compound	symmetry	functional	remark	enthalpy of mixing ΔH_mix from the P3m1 end members MgCdS2 and MgCdTe2 [meV per atom]
Mg3Cd3Te5S	P31m, No. 157	LDA	doubtful: it includes the strain energy of another functional's geometry	-2.063